{"formula": "CuGa2Te4", "sg": "Aem2", "xc": "LDA", "remark": "doubtful: it includes the strain energy of another functional's geometry", "energy relative to the I-42m order [meV/atom]": 3.611}
{"formula": "In2Ga2BAs5", "sg": "Cm", "case": "uniaxially strained by -1% along [100]", "xc": "OFR2", "theoretical smallest direct gap [eV]": 0.289}
{"formula": "In6N3As2Sb", "sg": "Cm", "xc": "r2SCAN", "volume [Å³ per atom]": 22.1}
{"formula": "SrNiP6", "sg": "C2/m", "case": "in the unit cell of SrPdP6", "xc": "r2SCAN", "remark": "doubtful: the gap is so narrow that the bands may be crossed or inverted", "theoretical band gap [eV]": 0.04}